Crystal & Space group & Theory & Result \\
\hline
Ag2HgSiSe2Te2 & Fmm2 & r2SCAN meta-GGA & theoretical density 6.179 g/cm^3; avg. NN distance rNN 2.501 angstrom; cell length a 8.635 angstrom; b-axis lattice constant 8.778 angstrom; unit-cell parameter c 12.16 angstrom; avg. NN distance at the Si site (4 neighbors) 2.414 angstrom \\
LuLi2GaS4 & I-4 & HSE06 hybrid DFT & theoretical density 3.588 g/cm^3; avg. NN distance rNN 2.368 angstrom; cell length a 5.679 angstrom; unit-cell parameter c 11.10 angstrom; avg. NN distance at the Li site (4 neighbors) 2.467 angstrom \\